| compound | symmetry | case | functional | remark | result |
|---|---|---|---|---|---|
| MoC | P-6m2 | cleavage on the (10-10) plane, WC-type structure | r²SCAN | this method missed its lab check; leaves out plastic flow and lattice trapping | mode I critical stress intensity factor from the Griffith criterion, minimized over crack-front directions 1.88 MPa m^0.5; Griffith K_Ic for the toughest crack-front direction 1.99 MPa m^0.5 |
| zinc monosulfide | No. 186 | cleavage along the (10$\bar{1}$0) plane, wurtzite structure | r²SCAN | this method missed its lab check; leaves out plastic flow and lattice trapping | mode I critical stress intensity factor from the Griffith criterion, minimized over crack-front directions 0.314 MPa m^0.5; Griffith K_Ic for the toughest crack-front direction 0.318 MPa m^0.5 |
| strontium monoxide | No. 225 | cleavage along the (210) plane | r²SCAN | this method missed its lab check; may depend on the slab's thickness; leaves out plastic flow and lattice trapping | mode I critical stress intensity factor from the Griffith criterion, minimized over crack-front directions 0.52 MPa m^0.5; Griffith K_Ic for the toughest crack-front direction 0.53 MPa m^0.5 |
| Ni2Al3 | P-3m1 | cleavage on the (10-10) plane, D513 structure | r²SCAN | this method missed its lab check; leaves out plastic flow and lattice trapping | mode I critical stress intensity factor from the Griffith criterion, minimized over crack-front directions 0.97 MPa m^0.5; Griffith K_Ic for the toughest crack-front direction 1.00 MPa m^0.5 |
| cobalt monoaluminide | No. 221 | cleavage along the (211) plane | r²SCAN | this method missed its lab check; leaves out plastic flow and lattice trapping | mode I critical stress intensity factor from the Griffith criterion, minimized over crack-front directions 1.43 MPa m^0.5; Griffith K_Ic for the toughest crack-front direction 1.45 MPa m^0.5 |
| cadmium(II) selenide | No. 216 | cleavage along the (100) plane | r²SCAN | this method missed its lab check; may depend on the slab's thickness; leaves out plastic flow and lattice trapping | mode I critical stress intensity factor from the Griffith criterion, minimized over crack-front directions 0.202 MPa m^0.5; Griffith K_Ic for the toughest crack-front direction 0.213 MPa m^0.5 |
| CuZn | Pm-3m | cleavage on the (111) plane | r²SCAN | this method missed its lab check; may depend on the slab's thickness; leaves out plastic flow and lattice trapping | mode I critical stress intensity factor from the Griffith criterion, minimized over crack-front directions 0.59 MPa m^0.5; Griffith K_Ic for the toughest crack-front direction 0.72 MPa m^0.5 |
| iron monoaluminide | No. 221 | cleavage along the (111) plane | r²SCAN | this method missed its lab check; a lower, probably false magnetic state was set aside; leaves out plastic flow and lattice trapping | mode I critical stress intensity factor from the Griffith criterion, minimized over crack-front directions 1.35 MPa m^0.5; Griffith K_Ic for the toughest crack-front direction 1.37 MPa m^0.5 |
| aluminium nitride | No. 186 | cleavage along the (10$\bar{1}$1) plane, wurtzite structure | r²SCAN | this method missed its lab check; may depend on the slab's thickness; leaves out plastic flow and lattice trapping | ideal brittle (Griffith) fracture toughness under mode I loading 1.56 MPa m^0.5 |